Q: What does DFT (r2SCAN) give for Ce on Si's site in GeSi3 [P-4m2] (an ordered alloy, on the 2g site with 2 Si + 2 Ge neighbours at a mean 2.38 Å) (remark: this charge state isn't settled)?
A: The distance from the Ce atom to its nearest neighbour, Si (charge 0) is 2.76 Å and the displacement of the Ce atom from the lattice site (charge 0) is 1.03 Å.